* cubic calcium fluoride, O dopant on a F site paired with an O dopant on a F site (O_F–O_F), charge +1, D2h symmetry, atom: one of the defect's two O, with 1 O, 4 Ca and 4 F as neighbours: r2SCAN highest single-atom vibrational wavenumber with all other atoms frozen 841 cm-1, single-atom vibrational frequency along the axis of intermediate stiffness with all other atoms frozen 381 cm-1, ν̃_E (softest axis, all other atoms fixed) 200 cm-1
* individual Nb atom on the (111) surface of Ir: r2SCAN+rVV10 nearest Ir neighbor distance in the transition-state geometry of the most favorable hop 2.32 Å, height above the topmost atom of the clean surface at the saddle point of the lowest-barrier hop 1.84 Å, Bader charge at the saddle point of the lowest-barrier hop 1.19 e, absolute value of the Hirshfeld-projected spin moment on the adatom, easiest-hop TS 0.00 Bohr magnetons
* tetragonal SrTiO3 in I4/mcm, Ag on Ti's site, charge -2, spin 1/2, about Ci symmetry, nucleus: Ti with 6 O at 1.80 to 2.02 Å, 3.89 Å from the atom with the most spin, mean of 2 alike: PBEsol on HSE06 geometries (remark: some of the distortion may be the host's own) atomic spin population (Voronoi partitioning) 0.014 electrons
* RC of the gas-phase protolysis Ni(acac)2 + (CH3)3CNH2 -> Ni((CH3)3CNH)(acac) + Hacac, triplet; Hacac: acetylacetone (enol), acac: acetylacetonate: PW6B95-D3(BJ)//ωB97X-D3(BJ) (ωB97X-V for some structures) (remark: not checked against measurements; a ground state's spin is unsure) relative enthalpy at 298 K (vs. separated reactants) -88.1 kJ mol⁻¹
* the gas-phase dissociative electron attachment e⁻ + MoF5(NiPr2) → MoF4(NiPr2) + F⁻: PBE0-D3(BJ)//ωB97X-D3(BJ) (remark: not checked against measurements) reaction threshold energy from thermochemistry at 0 K 0.00 eV
* α-alumina in R-3c, Zr dopant on an Al site paired with a Zr dopant on an Al site (Zr_Al–Zr_Al), charge -2, atom: Al with 6 O at 1.72 to 2.07 Å, 3.3 Å from the defect: HSE06 ΔSCF on r2SCAN geometries (remark: such values missed their lab check, which had only other elements) binding-energy shift of the Al 2p photoemission peak from its position in the defect-free material -1.22 eV
* diamond-cubic Ge in Fd-3m, Sb on Ge's site next to a vacancy of Ge, at the measured lattice, charge -1, spin 1, about C3v symmetry, nucleus: Ge with 4 Ge at 2.45 to 2.50 Å, 2.5 Å from the atom with the most spin, mean of 6 alike: r2SCAN on HSE06 geometries (remark: the ground state is unsure; probably depends on the cell's size) atomic spin population (Voronoi partitioning) 0.052 electrons
* gaseous SiOF2, name: difluorooxosilicon: G0W0@ωB97X-D3(BJ)//ωB97X-D3(BJ) EB of occupied level 7 (numbered from the HOMO, degenerate levels grouped) 19.3 eV
* C vacancy near the nitrided SiO2/4H-SiC interfaces on both polar faces, 0.8 Å into the 4H-SiC from interface 2, the C face, (000-1), of 4H-SiC against nitrided SiO2, at a site bonded to 1 O + 3 Si: HISS (remark: one site in one model; a metastable level in HSE06; the same calculation in HSE06 missed its lab check) thermodynamic charge-state transition energy (+1/0) measured from the valence band top of 4H-SiC 1.02 eV
* bare InAs(111)B-(2×2), reaction PH2C(CH3)3(g) → PHC(CH3)3* + H* (dissociative adsorption) at two atoms of one trimer (bare As and bare As), 1.92 nm² cell: HSE06-D3(BJ)//r2SCAN+rVV10 (remark: not checked against measurements) ΔE_ads before reaction (negative if bound) -0.60 eV, ΔE_rxn from the separated reactants to the product -0.53 eV
* (101) surface of α-cristobalite SiO2 with 4.9 Q³ silanols per nm², reaction O-H* + O-SiH3* → (O)2SiH2* + H2 (later ligand exchange; following O-H* + SiH3(NiPr2) → O-SiH3* + HNiPr2; the grafted Si is bonded to one O of the surface), 1.63 nm² cell: transition-state theory on HSE06-D3(BJ)//r2SCAN+rVV10 (remark: r2SCAN+rVV10 missed its lab check on barriers) log10 of the first-order rate constant for barrier crossing in 1/s at 100 °C -10.8, log10 of the first-order rate constant for barrier crossing in 1/s at 200 °C -6.2, log10 of the first-order rate constant for barrier crossing in 1/s at 300 °C -3.1, log10 of the first-order rate constant for barrier crossing in 1/s at 400 °C -1.0
* hydroxylated monoclinic HfO2(-111), with 2.3 terminal OH and 2.3 bridging OH per nm², C atom (in C9H21O3Ti; bonded to H, O and 2 C; one of 3 alike) of the adsorbed product of the step O-H* + Ti(OiPr)4 → O-Ti(OiPr)3* + iPrOH, coverage 0.76 per nm²: PBEsol ΔSCF on r2SCAN+rVV10 geometries (remark: not checked against measurements; the product may have lower forms) core-level C 1s binding-energy shift (relative to C bonded to H, O and 2 C in gaseous Ti(OiPr)4) -0.32 eV
* Al(C2H5)3 adsorbed on Al-terminated θ-CuAl2(001) precovered with 1.1 iPr-amd per nm², 1.83 nm² cell, iPr-amd: N,N'-diisopropylacetamidinate: RPBE//rev-vdW-DF2 (remark: the same calculation in rev-vdW-DF2 missed its lab check on clean surfaces; the surface itself rearranges; the layer rearranges into a higher form than its reference, and a lower one may exist) adsorption energy E_ads (negative = bound) 0.73 eV
* Al atom occupying an Cu site in amorphous Cu50Zr50, mean over sites: RPBE on r2SCAN geometries (remark: not checked against measurements; a learned potential made the glass; some hops end in hardly any well; only 1 site gave a value; sites were chosen for an easy hop of the host's atom) vacancy exchange barrier with a neighboring Cu vacancy 0.19 eV
* β-Si3N4(0001) (6.0 NH2/nm², 6.0 NH/nm²), N atom (in C4H12N2Sb; bonded to 2 C and Sb; one of 2 alike) of the adsorbed product of the step N-H* + Sb(NMe2)3 → N-Sb(NMe2)2* + HNMe2, coverage 0.67 per nm²: r2SCAN ΔSCF on r2SCAN+rVV10 geometries (remark: its lab check passed, but had no case like this; the product may have lower forms) ΔBE_initial(N 1s) vs. substrate peak 1.53 eV
* single Si adatom on monolayer MoSe2: r2SCAN+rVV10 (remark: this method missed its lab check on barriers; the search for paths was incomplete; functionals disagree on its spin) activation energy for adatom hopping along the easiest direction 0.204 eV
* a-InGaO (In:Ga = 1:5), O atom (bonded to 3 Ga at 1.86 to 1.91 Å), defect-free, quenched sample 3: LAK on r2SCAN geometries (remark: such values missed their lab check; a learned potential made the glass) ¹⁷O quadrupolar coupling constant C_Q 6.40 MHz
* antipolar orthorhombic (Pbca) Hf0.25Zr0.75O2 with Ba on 3.12% of the cation sites and compensating vacancies on 1.56% of the O sites, stress-free, one quasi-random Zr24Hf7BaO63 cell: r2SCAN+rVV10 ECN of Ba 7.2, average bond length lav of Ba 2.616 Å, ECN of Zr 6.6, average bond length lav of Zr 2.144 Å, ECN of Hf 6.8, average bond length lav of Hf 2.136 Å
* W_Ga near the a-Al2O3/a-InGa3Zn2O8 interface, 0.6 Å into the amorphous InGa3Zn2O8 from interface 1, at a site bonded to 4 O: HISS (remark: one site in one model; one charge is only metastable; the glass itself may hold the carrier; includes a wider rearrangement of the stack; not converged with the cell's size) (+2/+1) charge transition level above the VBM of amorphous InGa3Zn2O8 3.86 eV
* Sc2O3 in non-crystalline form, one He atom, at one cell's bottleneck, in a ring of 4 Sc and 4 O atoms, centred 1.5 Å from the nearest atom of the undisturbed glass, closest contact He to O 2.04 Å: r2SCAN+rVV10 (remark: not checked against measurements; a learned potential made the glass) permeation barrier (highest point on the lowest-barrier path through the glass, relative to the free gas) 1.36 eV, ETS − E_min for diffusion (TS: highest point of the easiest path through the glass, min: lowest-energy site) 0.90 eV, zero-point energy (ZPE) correction to the energy barrier for permeation 0.08 eV
* a-InZnO (In:Zn = 1:5), O atom (bonded to 1 In and 3 Zn; to 4 Zn without the defect; 2.52 Å from the defect) at interstitial H (charge -1; as H on metal; nearest metals Zn at 1.7 Å, Zn at 1.7 Å, Zn at 1.9 Å, Zn at 3.1 Å and Zn at 3.2 Å): LAK on r2SCAN geometries (remark: such values missed their lab check; a learned potential made the glass; usually not the lowest form at this charge; the sign means little, as η is near 1) ¹⁷O quadrupolar coupling constant C_Q -3.42 MHz
* fifth transition state in the aqueous cleavage of the Si-O bond of SiF3-OSn(OH)3 (a cluster model of a silicate of Sn) by HF2⁻, 3 further explicit waters, etchant at 1 mol/L, associative path; at this point: Si-O breaks: ωB97M-V/SMD//B3LYP-D4 Wiberg index of the scissile Si–O bond to the leaving group 0.07, partial charge on the central Si from IAO population analysis 2.04 e, IAO charge on the leaving O -0.92 e
* an O vacancy near the interface of Si4O5N2 on Si(001), 0.8 Å into the amorphous Si4O5N2 from interface 1, total charge 0, reaction: among the atoms of Si-Si + HF, a step that breaks F-H and forms Si-F and Si-H: RPBE (remark: one path at one site in one model; an end point may not be fully relaxed; may include a change elsewhere in the stack; the path dips below its end; the products have a lower arrangement; not checked against measurements) final-state energy, EFS, with the bare neutral site and HF in the gas phase as the energy zero -1.83 eV
* bare Ru(0001), band of the antisymmetric N-C stretch of CH3 bonded to N (mixed with the rock of CH3 bonded to N; the lower in wavenumber of 2 such; 2 modes per cell) at the reacting site after the step Ta(NMe2)5 → Ta(NMe2)4* + NMe2*, 1.0 nm² cell: rev-vdW-DF2 (remark: not checked against measurements; the product may have lower forms) IR intensity per cell with the field normal to the surface 0.1 km/mol